Simulation summary

1. cadmium antimonide (CdSb₂) (P4₁2₁2): r²SCANh cell volume per atom 35.7 A^3/atom
2. CaMgZn₄Al₄Ge₄ (P-3m1): DFT-r2SCAN bulk resistivity at room temperature 13.2 uOhm cm
3. C₂H₄B₇N₇ (Pm): DFT-HSE06 computed Eg (direct) 5.81 eV
4. Rb₂Hf₃O₆(O₂) (P-1), (0 0 1) facet: DFT-r2SCAN E_vac − E_VBM 3.15 eV
5. ZnGa₂SiSb₄ (I-42m), pair: Ga Zn: a learned potential, in random cells that it relaxed and DFT didn't MLIP ordering energy (MLIP-relaxed cells, no DFT relaxation) 14 meV atom⁻¹
6. tungsten boride (W₄B₃) (Imm2): DFT-PBEsol formation enthalpy -0.35 eV per atom
7. Sb₂SeS₂ (Pnma): r²SCAN+rVV10 cell volume per atom 26.3 A^3/atom
8. La₂Tc₃Ni intermetallic (R-3m): DFT-r2SCAN ρ 9.24 g/cm³, energy above the convex hull of competing phases 76 meV atom⁻¹, cohesive energy 5.24 eV per atom, electronic DOS g(EF) 0.99 per eV per atom
9. spinel MgRh₂O₄: DFT-r2SCAN αV/3 at room temperature (r2SCAN, full QHA) 4.6 10⁻⁶/K, fraction of the positive contribution to thermal expansion canceled by modes with negative Grüneisen parameters at room temperature (r2SCAN) 7 %, phonon thermal conductivity divided by linear expansion coefficient at room temperature from r2SCAN 12.19 MW/m
10. lanthanum iridium oxide (La₂IrO₆) (P2₁/c): DFT-r2SCAN formation enthalpy -2.48 eV per atom
11. As₂Te₂Se (C2/m): r²SCAN+D4 bulk modulus B 23 GPa
12. PbIn8O8 (Fm-3m): DFT-r2SCAN formation enthalpy -1.25 eV per atom
13. scandium sulfide (ScS) (P6₃/mmc), (10-10) facet: r²SCAN+rVV10 γ_surf 1.16 J/m^2
14. RaBeSiS₄ (I-4): DFT-r2SCAN total magnetic moment per atom 0.00 μ_B/atom
15. TiTaV₂O₅N (P1): r²SCAN+U with independent particles and r²SCAN+U's gap, at long wavelengths zero-frequency birefringence at the independent-particle level 0.277, zero-frequency IPA refractive index n(0) 2.98
16. Sn₃TeS₆ (C2): vdW-DF3-opt2 ρ 4.38 g/cm³, energy above the convex hull of competing phases 36 meV atom⁻¹
17. matlockite-type BiOI, temperature: 300: r²SCAN+rVV10 lattice thermal conductivity along [001] at room temperature obtained by solving the BTE with r2SCAN force constants 0.57 W/m-K
18. lanthanum tungsten oxide (La₂W₂O₉) (P-1): DFT-r2SCAN total magnetic moment per atom 0.00 μ_B/atom
19. BaLaY3Si3O13 (P21), (20-1) surface: DFT-r2SCAN γ_surf 1.21 J/m^2
20. In₃SbSe₂ (I4/mmm): r²SCAN+rVV10 cell volume per atom 25.7 A^3/atom
21. barium bismuth oxide (BaBi₂O₆) (P-31m): DFT-r2SCAN shear modulus of elasticity 32 GPa, elastic modulus (E) 84 GPa
22. lanthanum thorium bismuth telluride (LaThBiTe) (P4/nmm): DFT-HSE06 computed E_gap 0.00 eV
23. Ba2Si3Te2O12 (Fdd2), (111) surface: DFT-r2SCAN (remark: may be polar) γ_surf 0.84 J/m^2
24. Li₂BC₁₁ (Pmm2): DFT-r2SCAN shear modulus of elasticity 114 GPa, elastic modulus (E) 272 GPa